{"formula": "CaSc2Pd2", "sg": "P4/mbm", "xc": "r2SCAN", "CIELAB lightness": 73, "CIELAB a* (+ red, − green)": 3, "CIELAB b*": 8, "CIELAB chroma C*": 9}
{"formula": "Hf3Nb3Al2", "sg": "Pmmm", "xc": "r2SCAN", "CIELAB lightness": 80, "CIELAB a* (+ red, − green)": 0.00, "CIELAB b*": 1, "CIELAB chroma C*": 1}
{"formula": "Sc3Pd4Si4", "sg": "Immm", "xc": "r2SCAN", "CIELAB lightness": 76, "CIELAB a* (+ red, − green)": 0.00, "CIELAB b*": 3, "CIELAB chroma C*": 3}
{"formula": "ScNiRhSn", "sg": "F-43m", "xc": "r2SCAN", "CIELAB lightness": 72, "CIELAB a* (+ red, − green)": -1, "CIELAB b*": 1, "CIELAB chroma C*": 1}